First-principles data

[r2SCAN+D3(BJ)] tetragonal Mo4AlS8(001) slab (I-4m2, no. 119), 4.8 Å film: magnetic moment = 0.08 Bohr magnetons per atom